Computed values

Formula  Space group  Functional  Result
Sc₃RuAl₃Si₂  P6̄2m  r2SCAN meta-GGA  electric field gradient (EFG) Vzz at silicon nuclei -1.67 ×10²¹ V/m²; η of the EFG at Si 0.00
Ac₃N₃Br  R3̄  r²SCAN+rVV10  electric field gradient (EFG) Vzz at bromine nuclei 2.73 ×10²¹ V/m²; η of the EFG at Br 0.00; absolute value of the nuclear quadrupole coupling constant of bromine 20.4 MHz; highest Br NQR frequency 10.2 MHz
La₂Cu₄Zn₅  Fmmm  r2SCAN meta-GGA  electric field gradient (EFG) Vzz at lanthanum nuclei 6.48 ×10²¹ V/m²; η of the EFG at La 0.04; absolute value of the nuclear quadrupole coupling constant of lanthanum 32.3 MHz; highest La NQR frequency 6.92 MHz; electric field gradient (EFG) Vzz at copper nuclei -2.85 ×10²¹ V/m²; η of the EFG at Cu 0.66
Rb₂Zn(SeO₃)₂  R3̄m  r2SCAN meta-GGA  electric field gradient (EFG) Vzz at rubidium nuclei -3.29 ×10²¹ V/m²; η of the EFG at Rb 0.00; absolute value of the nuclear quadrupole coupling constant of rubidium 10.6 MHz; highest Rb NQR frequency 5.31 MHz; electric field gradient (EFG) Vzz at zinc nuclei -0.23 ×10²¹ V/m²; η of the EFG at Zn 0.00